Calculated properties

| crystal | symmetry | case | theory | remark | result |
|---|---|---|---|---|---|
| Ir3La2MnSi4 | No. 115 | - | DFT-r2SCAN | - | lattice constant a 4.207 Å; lattice constant c 10.09 Å |
| InSiTe3 | No. 162 | Re substituting for Si (ReSi), 16.7% Re doping | rVV10 | doubtful: the moment doesn't fit the electron count, so bands are partly filled on this k-mesh | net spin moment of the cell 0.514 μB; largest spin moment on one atom 0.229 μB |
| Hf2GeN | P63/mmc | (11-20) surface, 6.4 Å film | PET-MAD-S 1.6 (machine-learned potential) | - | surface energy 2.0 J/m2 |
| Co5Ta4 | No. 139 | (100) facet, 4.0 Å thick | DFT-PBEsol | - | work function 4.0 eV |
| AuCoSn4 | No. 123 | (101) facet, 14.8 Å thick | r2SCAN+rVV10 | - | density of states within about 0.2 eV of the Fermi level 0.508 states/eV per atom |
| L10 VIr | P4/mmm | Mo substituting for V, 1 in 16 | DFT-PBEsol | - | substitution energy 0.5 eV |
| Pd3Se | No. 63 | (100) facet, 3.8 Å thick | HISS | - | density of states within about 0.2 eV of the Fermi level 0.336 states/eV per atom |
| Cr2NbSe6 | No. 12 | free-standing 2D crystal, 1-layer-thick film | HISS | - | computed band gap 0.0 eV |
| N4NbW2Zr | No. 187 | (11-20) facet, 5.9 Å thick | DFT-PBEsol | - | density of states within about 0.2 eV of the Fermi level 0.615 states/eV per atom |
| As2La4STe | No. 74 | (110) facet, 9.2 Å thick | PET-OMAD-S (machine-learned potential) | - | surface energy 0.5 J/m2 |
| Cs2K2Mg4Sb3As | I4mm | - | DFT-r2SCAN | - | bulk modulus 20 GPa |
| MoAl5 | P6322 | Ru substituting for Al (site 2 of 3), 1 in 40 | DFT-HSE06 | - | substitution energy 0.2 eV |
| As5Ga4In2P | No. 8 | neutral vacant As site (VAs) (site 2 of 5), 36-atom supercell | PBEsol+D3 | doubtful | net spin moment of the cell 0.000 μB; largest spin moment on one atom 0.000 μB |
| CdHg3S4 | No. 31 | Au substituting for Cd (AuCd), 1-in-4 replacement | DFT-r2SCAN | doubtful | net spin moment of the cell 0.249 μB; largest spin moment on one atom 0.060 μB |
| MoN2Ti3 | No. 12 | (110) facet, 11.3 Å thick | rev-vdW-DF2 | doubtful: it includes the strain energy of another functional's geometry | surface energy 2.8 J/m2 |
| KMgTlSiTe4 | I222 | P substituting for Te, 1 in 16 | DFT-r2SCAN | - | net spin moment of the cell 1 μB; largest spin moment on one atom 0.366 μB |